DFT results

| Formula | Symmetry | measured | Theory | Result |
|---|---|---|---|---|
| Sc2Pd4GaAl | #164 | - | r2SCAN | width of hyperbolic range 0.00 eV; mean interband ε2 from 800 to 2500 nm 28 |
| Ni5Te | #12 | - | r2SCAN | nearest neighbours (Ni–Ni) 2.45 Å; nearest neighbours (Ni–Te) 2.53 Å |
| Nb4C2SbS | #187 | - | r2SCAN | states at the Fermi level 0.45 per eV per atom |
| CuZrTiO5 | P212121 | - | r²SCAN+U | mean field temperature 49 K; Curie Weiss temperature -52 K; magnon bandwidth 27 meV; fastest magnon speed 14 km/s |
| RuRh4Ga5 | #123 | - | r2SCAN | permittivity at 633 nm (ε1) 3.6; permittivity at 633 nm (ε2) 16 |
| Fe2O(CO3)2 | #14 | - | r²SCAN+U | electrons per atom (filled shells, Fe 3d) 5.7; band centre from the valence band top (filled shells, Fe 3d) -5.00 eV; electrons per atom (filled shells, C 2p) 1.4; band centre from the valence band top (filled shells, C 2p) -6.09 eV; electrons per atom (filled shells, O 2p) 4.8; band centre from the valence band top (filled shells, O 2p) -3.13 eV |
| Sr7CaCo4Fe4O24 | #160 | - | r²SCAN+U | density 5.54 g/cm³ |
| cubic LaAlO3 | - | LaAlO3 (perovskite, R-3c): band gap = 5.6 eV | GW (G₀W₀@r²SCAN) | calculated least direct gap 5.59 eV; quasiparticle weight at valence top 0.78; quasiparticle weight at conduction bottom 0.84; calculated band gap with spin-orbit coupling 5.31 eV; calculated least direct gap with spin-orbit coupling 5.54 eV |
| SrCaF4 | #141 | - | r2SCAN | gap slope with pressure 68.7 meV/GPa; calculated gap slope with log volume -5.59 eV; calculated least direct gap slope with log volume -5.59 eV; hydrostatic bulk modulus 81.3 GPa |
| Sr2Ni2Zn3 | #12 | - | r2SCAN | plasma frequency 3.98 eV; rms Fermi velocity 4.91 ×10⁵ m/s; resistivity times mean free path 16.1 ×10⁻¹⁶ Ω m²; lowest plasma frequency 2.98 eV; highest plasma frequency 4.48 eV; resistivity times mean free path along best axis 13.4 ×10⁻¹⁶ Ω m² |
| EuAg5In | Pnma | - | r2SCAN | nearest neighbours (Ag–Ag) 2.76 Å; nearest neighbours (Ag–In) 2.76 Å; nearest neighbours (Eu–Ag) 3.22 Å |
| NbPtGe | #189 | - | r2SCAN | plasma frequency 1.32 eV; rms Fermi velocity 2.00 ×10⁵ m/s; resistivity times mean free path 66.7 ×10⁻¹⁶ Ω m²; lowest plasma frequency 1.22 eV; highest plasma frequency 1.49 eV; resistivity times mean free path along best axis 50.1 ×10⁻¹⁶ Ω m² |